Computed values

Cu [Fm-3m] by LDA (remark: doubtful) → bulk modulus 201 GPa [experiment: bulk modulus 140 GPa (cold-drawn)]
RuSTe [Cm], -2% (001) biaxial strain by SevenNet-l3i5 (machine-learned potential) → volume 20 Å³ per atom
PdFeGaAl [P4mm] by PBEsol → volume 13 Å³ per atom
CdSnSTe [Amm2] by LDA → formation energy -0.4 eV per atom